Calculated properties

| formula | symmetry | functional | remark | result |
|---|---|---|---|---|
| ZrSrN₂ | R-3m | HSE06 | - | lattice thermal conductivity along a at 300 K by the Boltzmann equation in HSE06 5.52 W/(m K); lattice thermal conductivity along b at 300 K by the Boltzmann equation in HSE06 5.52 W/(m K); lattice thermal conductivity along c at 300 K by the Boltzmann equation in HSE06 4.24 W/(m K); free path beyond which half of the heat is carried at 300 K by the Boltzmann equation in HSE06 6.0 nm; mean lattice thermal conductivity with one isotope of each element at 300 K by the Boltzmann equation in HSE06 5.12 W/(m K); share of the heat-carrying phonons' scattering that is by four-phonon collisions at 300 K by the Boltzmann equation in HSE06 23.8 % |
| half-Heusler YNiBi | F-43m | HSE06 | - | lattice thermal conductivity along a at 300 K by the Boltzmann equation in HSE06 7.65 W/(m K); lattice thermal conductivity along b at 300 K by the Boltzmann equation in HSE06 7.65 W/(m K); lattice thermal conductivity along c at 300 K by the Boltzmann equation in HSE06 7.65 W/(m K); free path beyond which half of the heat is carried at 300 K by the Boltzmann equation in HSE06 37.4 nm; mean lattice thermal conductivity with one isotope of each element at 300 K by the Boltzmann equation in HSE06 7.73 W/(m K); share of the heat-carrying phonons' scattering that is by four-phonon collisions at 300 K by the Boltzmann equation in HSE06 5.4 % |
| Ba4MgSi2N6 | Fddd | HSE06 | - | lattice thermal conductivity along a at 300 K by the Boltzmann equation in HSE06 5.01 W/(m K); lattice thermal conductivity along b at 300 K by the Boltzmann equation in HSE06 1.26 W/(m K); lattice thermal conductivity along c at 300 K by the Boltzmann equation in HSE06 1.80 W/(m K); free path beyond which half of the heat is carried at 300 K by the Boltzmann equation in HSE06 5.9 nm; mean lattice thermal conductivity with one isotope of each element at 300 K by the Boltzmann equation in HSE06 2.77 W/(m K); share of the heat-carrying phonons' scattering that is by four-phonon collisions at 300 K by the Boltzmann equation in HSE06 13.4 % |
| Mn₃Ca₂O₈ | C2/m | HSE06 | without scattering by spins | lattice thermal conductivity along a at 300 K by the Boltzmann equation in HSE06 12.83 W/(m K); lattice thermal conductivity along b at 300 K by the Boltzmann equation in HSE06 17.99 W/(m K); lattice thermal conductivity along c at 300 K by the Boltzmann equation in HSE06 21.18 W/(m K); mean lattice thermal conductivity with one isotope of each element at 300 K by the Boltzmann equation in HSE06 17.19 W/(m K); lattice thermal conductivity in its best direction at 300 K by the Boltzmann equation in HSE06 21.19 W/(m K) |
| Ag2ZnGeTe4 | I-4 | HSE06 | - | lattice thermal conductivity along a at 300 K by the Boltzmann equation in HSE06 1.63 W/(m K); lattice thermal conductivity along b at 300 K by the Boltzmann equation in HSE06 1.63 W/(m K); lattice thermal conductivity along c at 300 K by the Boltzmann equation in HSE06 1.61 W/(m K); free path beyond which half of the heat is carried at 300 K by the Boltzmann equation in HSE06 88.0 nm; mean lattice thermal conductivity with one isotope of each element at 300 K by the Boltzmann equation in HSE06 1.63 W/(m K); share of the heat-carrying phonons' scattering that is by four-phonon collisions at 300 K by the Boltzmann equation in HSE06 20.5 % |
| Cr₃AlMg₂S₈ | R-3m | HSE06 | without scattering by spins | lattice thermal conductivity along a at 300 K by the Boltzmann equation in HSE06 19.89 W/(m K); lattice thermal conductivity along b at 300 K by the Boltzmann equation in HSE06 19.89 W/(m K); lattice thermal conductivity along c at 300 K by the Boltzmann equation in HSE06 18.14 W/(m K); mean lattice thermal conductivity with one isotope of each element at 300 K by the Boltzmann equation in HSE06 19.63 W/(m K); lattice thermal conductivity in its best direction at 300 K by the Boltzmann equation in HSE06 19.89 W/(m K) |
| VGaMgO₄ | P4₁22 | HSE06 | without scattering by spins | lattice thermal conductivity along a at 300 K by the Boltzmann equation in HSE06 29.68 W/(m K); lattice thermal conductivity along b at 300 K by the Boltzmann equation in HSE06 29.68 W/(m K); lattice thermal conductivity along c at 300 K by the Boltzmann equation in HSE06 28.41 W/(m K); mean lattice thermal conductivity with one isotope of each element at 300 K by the Boltzmann equation in HSE06 29.62 W/(m K); lattice thermal conductivity in its best direction at 300 K by the Boltzmann equation in HSE06 29.68 W/(m K) |
| wurtzite-derived orthorhombic SnZnN₂ | Pna2₁ | HSE06 | - | lattice thermal conductivity along a at 300 K by the Boltzmann equation in HSE06 45.68 W/(m K); lattice thermal conductivity along b at 300 K by the Boltzmann equation in HSE06 44.07 W/(m K); lattice thermal conductivity along c at 300 K by the Boltzmann equation in HSE06 47.72 W/(m K); free path beyond which half of the heat is carried at 300 K by the Boltzmann equation in HSE06 259.1 nm; mean lattice thermal conductivity with one isotope of each element at 300 K by the Boltzmann equation in HSE06 52.75 W/(m K); share of the heat-carrying phonons' scattering that is by four-phonon collisions at 300 K by the Boltzmann equation in HSE06 5.0 % |